Simulation summary

Task: estimate the r2SCAN+D3(BJ)-ATM result for Ag3Pt4Zn in I4/mmm, tetragonal (keeping the Mg3Pt4Zn lattice).
Answer: near-Fermi-level density of states (DOS, window half-width ≈ 0.2 eV) 0.388 states/eV per atom

Q: What does r2SCAN give for ZrV3B4 in Pmm2, orthorhombic (keeping the ZrTa3B4 lattice)?
A: The calculated band gap is 0.00 eV.